Calculated properties

With r²SCAN+rVV10 with HSE06 band edges, we obtain for the SiO2(001) (P41212)/orthorhombic AlGaN2(010) [wurtzite (10-10)] heterojunction a valence band offset ΔE_v (positive if lower in AlGaN2) of -1.48 eV and a conduction band offset ΔE_c (positive if lower in AlGaN2) of 1.69 eV.